DFT results

r2SCAN on HSE06 geometries run on wurtzite GaN in #186, Mn_Ga–Fᵢ, charge +2, spin 1/2, about Cs symmetry, nucleus: Ga with 4 N at 1.93 to 2.00 Å, 3.21 Å from the atom with the most spin, mean of 2 alike (remark: may be spin-contaminated; the isotropic part lacks core polarization; in a test radical the isotropic part was over 25% off the all-electron value) finished: Fermi contact term for ⁶⁹Ga = 25.0 MHz, Ga-69 dipolar hyperfine constant A_dip (A∥ = A_iso + 2A_dip) = 1.27 MHz